Simulation summary

1. post-reactive complex in the gas-phase reaction of AlF3 with HBr to give AlBrF2 and HF, singlet: ωB97X-D3(BJ) H–F distance (bond formed in the reaction) 0.95 Å, H-F Mayer bond order (bond formed by the reaction) 0.89